Simulation summary

Compound & Space group & System & Theory & Remark & Photon energy at α = 1 × 10⁴ cm⁻¹ [eV] \\
\hline
alpha-barium pentafluoroaluminate & - & gap: HSE06, wavelength: 589, thickness: 500 & r2SCAN with independent particles and HSE06's gap, where absorption reaches 1 per μm & - & 10.17 \\
double perovskite strontium zinc tungstate & P2$_{1}$/c, No. 14 & gap: HSE06, wavelength: 589, thickness: 500 & r2SCAN with independent particles and HSE06's gap, where absorption reaches 1 per μm & by direct transitions alone, 0.20 eV above the indirect gap & 4.81 \\